Q: What does LDA (VWN) give for SrCaGaTaO6 (I-4)?
A: The calculated VBM–CBM gap is 4.22 eV.